DFT results

* free-standing (101) slab of tetragonal (P42/nmc) HfO$_{2}$ with 5 cation layers, indexed with a = 3.6 Å, b = 3.6 Å, c = 5.2 Å, coverage of 6 H$_{2}$O per 45 Å² on each surface: r2SCAN+rVV10 (remark: not checked against measurements; some molecules are loosely bound and turn easily; sensitive to the arrangement of H) magnitude of the difference between its faces' vacuum levels 0.01 eV, change in ionisation energy from the bare film (from the bulk band edge, mean of both faces) -2.04 eV
* O-assisted acetylacetonate decomposition (acac* + O* → CH$_{3}$C(O)CHC(CH$_{2}$)O* + OH*) on Rh(211), acac: acetylacetonate: RPBE//rev-vdW-DF2 (remark: not checked against measurements) reaction energy (each species adsorbed separately) -0.10 eV
* MgO in Fm-3m, B on Mg's site next to Na on Mg's site, charge 0, Cs symmetry, local vibrational mode: the highest of 4: RPBE at r2SCAN's lattice (remark: its lab check passed, but had no case like this) harmonic wavenumber 1163 cm-1
* the reaction Al(CH3CH(CH2)CH3)2F* → Al(CH3CH(CH2)CH3)F* + CH3CH(CH2)CH3* on Al/Rh-terminated RhAl(110): rev-vdW-DF2 (remark: this method missed its lab check) activation barrier from the adsorbed reactant 0.35 eV, energy of the transition state relative to the gas-phase reactant -1.76 eV